Calculated properties

compound, method, remark, thermochemical reaction threshold ΔE(0 K) [eV]
electron-impact dissociative attachment of SiFI gas forming SiI and F⁻, r2SCAN-D4//ωB97X-D3(BJ), not checked against measurements, 2.76